Computed values

| Compound | Space group | Theory | net magnetic moment μ [μB/atom] |
|---|---|---|---|
| rhombohedral Ga3SbO7 | R3c | DFT-r2SCAN | 0.00 |